Calculated properties

compound, space group, system, method, remark, result
ZrC (zirconium(IV) carbide), "Fm3̄m, No. 225", "vacancy-assisted copper migration, on C's site, paired with a vacancy of C", r2SCAN, not checked against measurements, solute–vacancy binding energy (positive = attractive) 0.12 eV
the gas-phase reaction W(NtBu)2Cl2 → W(NtBu)2Cl + Cl, -, -, PBE0-D3(BJ), -, enthalpy of bond dissociation at 298 K 442.6 kJ/mol; entropy of reaction at 298 K and 1 bar 155 J/(mol K)
gas-phase ion-pair formation e⁻ + Mg(NH2)(NEtMe) → Mg(NEtMe)⁺ (rearranged) + NH2⁻ + e⁻, -, -, ωB97M-V//ωB97X-D3(BJ), not checked against measurements, 0 K thermochemical threshold energy 9.55 eV
free pair of neutral argon and silver atoms, -, "lowest electronic state found, head-on collision, by centre-of-mass energy", scalar-relativistic MP2, not checked against measurements, apsis of the collision at 1 eV 2.216 Å; apsis of the collision at 3 eV 1.914 Å; apsis of the collision at 10 eV 1.612 Å; apsis of the collision at 30 eV 1.341 Å; apsis of the collision at 100 eV 1.045 Å; apsis of the collision at 300 eV 0.809 Å
gaseous Pd(OH)⁻, -, "singlet, anion of: hydroxopalladium", ωB97X-D3(BJ), -, harmonic frequency 1 of 3 (lowest to highest) 422 cm-1; harmonic frequency 2 of 3 (lowest to highest) 704 cm-1; harmonic frequency 3 of 3 (lowest to highest) 3836 cm-1
diamond cubic Si, Fd-3m, "Ge on Si's site next to interstitial N, charge 0, Cs symmetry, local vibrational mode: the 2nd highest of 3 found about its light atoms", PBEsol at r2SCAN's lattice, further local modes may be missing, "ω_harm (64-site cell, 1 k-point) 747 cm-1"
reaction Ti(GeH₃)Cl₃(g) + e⁻ → TiCl₃(g) + GeH₃⁻(g), -, -, r2SCAN-D4//ωB97X-D3(BJ), not checked against measurements, 0 K thermochemical threshold energy 0.17 eV
gas-phase reaction Sr(NEt2)2 → SrH(NEt2) + EtN=CHMe, -, -, PBE0-D3(BJ), not checked against measurements, enthalpy change of the reaction at 298 K 164.4 kJ/mol; entropy of reaction at 298 K and 1 bar 188 J/(mol K)
non-crystalline In–Ga–Zn oxide with [In]:[Ga]:[Zn] = 2:1:2, -, "O atom (neighbours Zn at 2.01 Å (which has 4 O), Zn at 2.03 Å (4 O), In at 2.14 Å (5 O), In at 2.31 Å (4 O); 2.43 Å from the defect) at an O vacancy (charge 0; the missing O was bonded to 3 In and 1 Ga; nearest metals Ga at 1.6 Å, In at 1.9 Å, In at 2.4 Å, In at 2.4 Å and Ga at 3.5 Å)", r2SCAN, such values missed their lab check; a learned potential made the glass, ¹⁷O quadrupolar coupling constant C_Q -3.25 MHz; ηQ 0.23
Cl⁻ production by DEA to gas-phase SnCl₂(OH)₂ with SnCl(OH)₂ as the neutral fragment, -, -, B2GP-PLYP-D3(BJ)//ωB97X-D3(BJ), not checked against measurements, 0 K thermochemical threshold energy 0.09 eV
gas-phase oxidative addition MoCp2 + SiH2Cl2 → Mo(SiH2Cl)Cp2Cl, -, -, ωB97X-D3(BJ), -, ΔS_rxn at 298 K and 1 bar -206.5 J/(mol K); zero-point energy correction to the reaction enthalpy 15.9 kJ/mol
single Sb adatom on monolayer MoS₂, -, -, transition-state theory on PBEsol, "the same calculation in r2SCAN+rVV10 missed its lab check on barriers; the search for paths was incomplete; a saddle lies slightly off the traced path; assumes that the spin changes freely along the path; the prefactor is assumed, and may be tenfold off", "rate constant k_hop(25 °C) per path, easiest direction 6.4e+08 s⁻¹; rate constant k_hop(100 °C) per path, easiest direction 5e+09 s⁻¹; rate constant k_hop(250 °C) per path, easiest direction 5.8e+10 s⁻¹; rate constant k_hop(400 °C) per path, easiest direction 2.4e+11 s⁻¹"
non-crystalline In–Ga–Zn oxide with [In]:[Ga]:[Zn] = 10:1:1, -, "In atom (neighbours O at 2.04, 2.08, 2.23, 2.23, 2.27 and 2.52 Å; nearest metal In at 3.11 Å), defect-free, quenched sample 3", r2SCAN ΔSCF, not checked against measurements; a learned potential made the glass, In 3d core-level shift (CLS) from the mean In binding energy in the pristine film -0.15 eV
reactant-complex minimum on the gas-phase potential energy surface for HfI₄ + SiCl(OSiH₃)₃ → HfClI₃ + SiI(OSiH₃)₃, -, singlet; second reactant: a molecular model of a chloride; surface modeled: silica, PW6B95-D3(BJ)//ωB97X-D3(BJ), not checked against measurements, enthalpy at 298 K with respect to the infinitely separated reactants -54.6 kJ/mol
"dissociative (e,2e) reaction of gas-phase SnH(NH₂) leading to neutral Sn(NH₂) and the H⁺ ion", -, -, B2GP-PLYP-D3(BJ)//ωB97X-D3(BJ), not checked against measurements, 0 K thermochemical threshold energy 16.19 eV
"Si0.5Ge0.5(100)-(2×1), with one H on each dimer atom", -, "O atom (in C4H12HfO4; bonded to C and Hf, and to Si of the surface) of reacted Hf(OMe)4 (inserted into a surface Ge-Si bond), coverage 0.82 per nm²", r2SCAN ΔSCF on r2SCAN+rVV10 geometries, not checked against measurements; one random arrangement of the alloy; other products may be lower, "binding-energy shift ΔEb of the O 1s photoemission peak, with O attached to C and Hf in gaseous hafnium(IV) methoxide as the reference 0.79 eV; initial-state part of the O 1s shift (relative to O bonded to C and Hf in gaseous Hf(OMe)4) 2.44 eV; final-state (screening) part of the O 1s shift (relative to O bonded to C and Hf in gaseous Hf(OMe)4) -1.65 eV"